Calculated properties

NbMn<sub>2</sub>B<sub>4</sub> (space group No. 71) by PET-OMat-S (machine-learned potential) => lowest q = 0 optical phonon frequency ν<sub>opt</sub> (minus sign if imaginary) 208.7 cm^-1
FeCaRbCsH<sub>6</sub> (space group No. 156) by PBEsol => lowest q = 0 optical phonon frequency ν<sub>opt</sub> (minus sign if imaginary) 53.01 cm^-1
K<sub>2</sub>O (space group No. 166) by SevenNet-0 (machine-learned potential) => lowest q = 0 optical phonon frequency ν<sub>opt</sub> (minus sign if imaginary) 48.92 cm^-1
Bi<sub>2</sub>Al<sub>6</sub>Ti<sub>15</sub>As (space group No. 69) by PBEsol => lowest q = 0 optical phonon frequency ν<sub>opt</sub> (minus sign if imaginary) 62.55 cm^-1